Computed values

hybrid DFT (HSE06) run on cubic indium oxide, F interstitial defect next to a H interstitial defect, charge +1, spin 1/2, about C1 symmetry, nucleus: In with 6 O at 2.10 to 2.22 Å, 2.22 Å from the atom with the most spin (remark: the defect's images may have set the spin's place; the isotropic part lacks core polarization) finished: isotropic ¹¹⁵In hyperfine coupling a = -228 MHz, axial ¹¹⁵In hyperfine coupling b (A∥ = a + 2b) = 5.99 MHz
hybrid DFT (HSE06) run on InGaZnO4 [P2/m], Hg on Ga's site, Ga and Zn ordered in rows, charge 0, spin 1/2, about Cs symmetry, nucleus: In with 6 O at 2.15 to 2.22 Å, 5.67 Å from the atom with the most spin, mean of 2 alike (remark: the isotropic part lacks core polarization) finished: isotropic ¹¹⁵In hyperfine coupling a = -27.6 MHz, axial ¹¹⁵In hyperfine coupling b (A∥ = a + 2b) = 0.54 MHz
PBEsol on HSE06 geometries run on diamond cubic silicon, substitutional In next to a C interstitial defect, charge 0, spin 1/2, about Cs symmetry, nucleus: In with 5 Si at 2.54 to 3.02 Å, part of the defect, 3.92 Å from the atom with the most spin (remark: sensitive to the k-mesh; rough, as it's sensitive to the k-mesh; the isotropic part lacks core polarization) finished: isotropic ¹¹⁵In hyperfine coupling a = -13.5 MHz, axial ¹¹⁵In hyperfine coupling b (A∥ = a + 2b) = -2.37 MHz
hybrid DFT (HSE06) run on ZB indium phosphide, In vacancy, charge -2, spin 1/2, about C3v symmetry, nucleus: In with 4 P at 2.55 to 2.58 Å, 2.56 Å from the atom with the most spin, mean of 3 alike (remark: the isotropic part lacks core polarization) finished: isotropic ¹¹⁵In hyperfine coupling a = -94.0 MHz, axial ¹¹⁵In hyperfine coupling b (A∥ = a + 2b) = -2.53 MHz